Calculated properties

Compound, Symmetry, Case, Method, Remark, Result
BaOs₄Sb₁₂ skutterudite, -, cell and coordinates from the r²SCAN meta-GGA, PBEsol + Boltzmann transport with a constant mean free path, the same calculation in r2SCAN missed its lab check, ordinary low-field Hall coefficient RH at 295 K (negative for electrons) 4.93 ×10⁻¹⁰ m³/C
magnesium iron aluminum silicide (Mg₃FeAl₉Si₅), P-62m, cell and coordinates from the r²SCAN meta-GGA, PBEsol + Boltzmann transport with a constant mean free path, the same calculation in r2SCAN missed its lab check, "low-field ordinary Hall constant at 295 K for a field applied along the a direction (positive if hole-like) 9.18 ×10⁻¹⁰ m³/C; RH (ordinary, B → 0, B ∥ c, T = 295 K, negative if electron-like) -2.80 ×10⁻¹⁰ m³/C; ordinary RH at 295 K (low-field limit, directional average, negative if electron-like) 5.19 ×10⁻¹⁰ m³/C"
intermetallic CaCu, P2₁/m, "geometry optimized at the r²SCAN level, axis convention b < a < c", r²SCAN + Boltzmann transport with a constant relaxation time, this method missed its lab check on Hall coefficients for a constant mean free path; so anisotropic that a polycrystal's value can lie far from the mean, "ordinary RH at 295 K (low-field limit, directional average, negative if electron-like) -2.93 ×10⁻¹⁰ m³/C"
zirconium cobalt arsenide (Zr₆CoAs₂), P-62m, cell and coordinates from the r²SCAN meta-GGA, r²SCAN + spin-orbit coupling + Boltzmann transport with a constant relaxation time, the same calculation in r2SCAN missed its lab check on Hall coefficients for a constant mean free path; so anisotropic that a polycrystal's value can lie far from the mean, "low-field ordinary Hall constant at 295 K for a field applied along the a direction (positive if hole-like) -1.53 ×10⁻¹⁰ m³/C; RH (ordinary, B → 0, B ∥ c, T = 295 K, negative if electron-like) 4.69 ×10⁻¹⁰ m³/C; ordinary RH at 295 K (low-field limit, directional average, negative if electron-like) 0.542 ×10⁻¹⁰ m³/C"
intermetallic LaPdSn₂, Cmcm, "r2SCAN-relaxed structure, a < c < b", r²SCAN + spin-orbit coupling + Boltzmann transport with a constant relaxation time, the same calculation in r2SCAN missed its lab check on Hall coefficients for a constant mean free path; a component's sign depends on the scattering that is assumed; so anisotropic that a polycrystal's value can lie far from the mean, "low-field ordinary Hall constant at 295 K for a field applied along the a direction (positive if hole-like) 7.09 ×10⁻¹⁰ m³/C; weak-field ordinary Hall coefficient at 295 K with the magnetic field along the b axis 0.572 ×10⁻¹⁰ m³/C; RH (ordinary, B → 0, B ∥ c, T = 295 K, negative if electron-like) 1.27 ×10⁻¹⁰ m³/C; ordinary RH at 295 K (low-field limit, directional average, negative if electron-like) 2.98 ×10⁻¹⁰ m³/C"
ReCoB, Pnma, "r2SCAN structure, axes b < a < c", r²SCAN + Boltzmann transport with a constant relaxation time, this method missed its lab check on Hall coefficients for a constant mean free path; a component's sign depends on the scattering that is assumed; so anisotropic that a polycrystal's value can lie far from the mean, "low-field ordinary Hall constant at 295 K for a field applied along the a direction (positive if hole-like) 0.126 ×10⁻¹⁰ m³/C; weak-field ordinary Hall coefficient at 295 K with the magnetic field along the b axis -3.36 ×10⁻¹⁰ m³/C; RH (ordinary, B → 0, B ∥ c, T = 295 K, negative if electron-like) 1.85 ×10⁻¹⁰ m³/C; ordinary RH at 295 K (low-field limit, directional average, negative if electron-like) -0.462 ×10⁻¹⁰ m³/C"
YPtP, P-6m2, -, RPBE + Boltzmann transport with electron-phonon scattering, the same calculation in r2SCAN missed its lab check on Hall coefficients for a constant mean free path, "low-field ordinary Hall constant at 295 K for a field applied along the a direction (positive if hole-like) -1.26 ×10⁻¹⁰ m³/C; RH (ordinary, B → 0, B ∥ c, T = 295 K, negative if electron-like) 14.1 ×10⁻¹⁰ m³/C; ordinary RH at 295 K (low-field limit, directional average, negative if electron-like) 3.85 ×10⁻¹⁰ m³/C; phonon-limited μH at 295 K (from directional averages) 12 cm²/(V s)"
AgMo₆Se₈ Chevrel phase, -, cell and coordinates from the r²SCAN meta-GGA, PBEsol + Boltzmann transport with a constant relaxation time, the same calculation in r2SCAN missed its lab check on Hall coefficients for a constant mean free path, "low-field ordinary Hall constant at 295 K for a field applied along the a direction (positive if hole-like) -5.80 ×10⁻¹⁰ m³/C; RH (ordinary, B → 0, B ∥ c, T = 295 K, negative if electron-like) -10.4 ×10⁻¹⁰ m³/C; ordinary RH at 295 K (low-field limit, directional average, negative if electron-like) -7.35 ×10⁻¹⁰ m³/C"